{"formula": "Ta2Al", "sg": "I4/mmm", "xc": "DFT-PBEsol", "DOS near E_F (about ±0.2 eV) [states/eV per atom]": 0.972, "mean magnitude of the group velocity on the Fermi surface [10⁵ m/s]": 3.003}
{"formula": "rocksalt TiC", "sg": "Fm-3m, #225", "case": "[111] axis strained uniaxially by -1%", "xc": "HISS", "DOS near E_F (about ±0.2 eV) [states/eV per atom]": 0.083, "strain energy per atom [meV per atom]": 1.607, "uniaxial tensile stress (negative in compression) [GPa]": -5.368}
{"formula": "Co1 Nb1 Si2 Ti1", "sg": "I-4m2, #119", "xc": "DFT-r2SCAN", "DOS near E_F (about ±0.2 eV) [states/eV per atom]": 0.657, "spin polarization ratio near the Fermi energy [%]": 24.37, "maximum local spin moment [μ_B]": 1.563}
{"formula": "Ir1 Mn1", "sg": "Cmmm, #65", "xc": "PBEsol+SOC", "remark": "not the ground state", "DOS near E_F (about ±0.2 eV) [states/eV per atom]": 1.096, "maximum local spin moment [μ_B]": 1.378, "maximum absolute site-resolved orbital moment m_orb [μ_B]": 0.049}
{"formula": "Zr2PdZn", "sg": "P4/mmm", "xc": "N12", "DOS near E_F (about ±0.2 eV) [states/eV per atom]": 0.865, "mean magnitude of the group velocity on the Fermi surface [10⁵ m/s]": 3.095}
{"formula": "VRu2Zn", "sg": "P4/mmm", "case": "-1.5% uniaxial strain along [110], other dimensions held", "xc": "MS-B86bl", "DOS near E_F (about ±0.2 eV) [states/eV per atom]": 0.654, "mean magnitude of the group velocity on the Fermi surface [10⁵ m/s]": 3.640, "strain energy per atom [meV per atom]": 4.506, "uniaxial tensile stress (negative in compression) [GPa]": -6.747}
{"formula": "Ca1 In2 Sn2", "sg": "P-3m1, #164", "case": "in the unit cell of CaIn2Ge2", "xc": "DFT-PBEsol", "DOS near E_F (about ±0.2 eV) [states/eV per atom]": 0.176, "Drude plasma energy ħω_p averaged over directions [eV]": 3.342, "in-plane Drude plasma frequency [eV]": 3.680, "bare c-axis plasma frequency ω_p,c [eV]": 2.537, "orientation-averaged ρλ product [10⁻¹⁶ Ω m²]": 36.47, "ρλ figure of merit for basal-plane transport [10⁻¹⁶ Ω m²]": 30.60}
{"formula": "Ru1 Ta1 W4", "sg": "P-3m1, #164", "xc": "rMS-RPBEl", "DOS near E_F (about ±0.2 eV) [states/eV per atom]": 0.732}
{"formula": "As2 B5 N3", "sg": "Imm2, #44", "case": "in the unit cell of B5N3P2", "xc": "DFT-PBEsol", "DOS near E_F (about ±0.2 eV) [states/eV per atom]": 0.042}
{"formula": "NbMoS4", "sg": "Amm2", "xc": "r2SCAN+rVV10", "DOS near E_F (about ±0.2 eV) [states/eV per atom]": 0.443}
{"formula": "Ba1 Ga1 Pd1 Si2", "sg": "I4mm, #107", "xc": "LAK", "DOS near E_F (about ±0.2 eV) [states/eV per atom]": 0.315}
{"formula": "Ba1 Ga1 Rh1", "sg": "P4/nmm, #129", "case": "in the unit cell of SrRhGa", "xc": "DFT (LDA)", "DOS near E_F (about ±0.2 eV) [states/eV per atom]": 0.477}
{"formula": "Au1 Cd2 Zr1", "sg": "P4/mmm, #123", "case": "in the unit cell of ZrAuIn2", "xc": "DFT-HSE06", "DOS near E_F (about ±0.2 eV) [states/eV per atom]": 0.753, "mean magnitude of the group velocity on the Fermi surface [10⁵ m/s]": 4.704}
{"formula": "C1 N2 Ru2 Ti1", "sg": "Cm, #8", "case": "in the unit cell of TiMo2CN2", "xc": "DFT-HSE06", "DOS near E_F (about ±0.2 eV) [states/eV per atom]": 0.345}
{"formula": "Rh", "sg": "P63/mmc, #194", "xc": "vdW-DF2", "DOS near E_F (about ±0.2 eV) [states/eV per atom]": 1.870, "mean magnitude of the group velocity on the Fermi surface [10⁵ m/s]": 3.470}
{"formula": "Au1 Br2 Cl2 K2", "sg": "Cmmm, #65", "case": "biaxially strained by -0.5% in the (001) plane", "xc": "r2SCAN+D4+SOC", "DOS near E_F (about ±0.2 eV) [states/eV per atom]": 0.448, "strain energy per atom [meV per atom]": 0.162, "⟨σ_∥⟩ (tension positive) [GPa]": -0.188}
{"formula": "Mg2 Ti3", "sg": "R-3m, #166", "xc": "vdW-DF-C09", "DOS near E_F (about ±0.2 eV) [states/eV per atom]": 1.294, "spin polarization ratio near the Fermi energy [%]": -1.39, "maximum local spin moment [μ_B]": 0.874}
{"formula": "Au2Sn", "sg": "I4/mmm", "xc": "DFT-HSE06", "DOS near E_F (about ±0.2 eV) [states/eV per atom]": 0.232}
{"formula": "Co3 Ni1 Rh2 Ti2", "sg": "Fmmm, #69", "case": "+2.4% strain along [001], no Poisson relaxation", "xc": "r2SCAN+SOC", "DOS near E_F (about ±0.2 eV) [states/eV per atom]": 0.939}
{"formula": "Hf1 Se1 Te1", "sg": "P3m1, #156", "xc": "optB88-vdW", "DOS near E_F (about ±0.2 eV) [states/eV per atom]": 0.197}
{"formula": "Nb5MoSn2", "sg": "P-4m2", "xc": "TM", "DOS near E_F (about ±0.2 eV) [states/eV per atom]": 1.139}
{"formula": "PbZn3S2Te2", "sg": "R3m", "xc": "optB86b-vdW", "DOS near E_F (about ±0.2 eV) [states/eV per atom]": 0.213}
{"formula": "InVO2", "sg": "R-3m", "case": "+4.5% shear strain between [0001] and [1-100]", "xc": "DFT-PBEsol", "DOS near E_F (about ±0.2 eV) [states/eV per atom]": 0.810, "mean magnitude of the group velocity on the Fermi surface [10⁵ m/s]": 2.064, "spin polarization ratio near the Fermi energy [%]": 83.16, "maximum local spin moment [μ_B]": 1.353, "strain energy per atom [meV per atom]": 1.945, "τ [GPa]": 1.032}
{"formula": "Hf1 Ni3 Zn4", "sg": "I4/mmm, #139", "case": "in the unit cell of HfTi3Zn4", "xc": "DFT-r2SCAN", "DOS near E_F (about ±0.2 eV) [states/eV per atom]": 0.767, "spin polarization ratio near the Fermi energy [%]": 29.57, "maximum local spin moment [μ_B]": 0.491}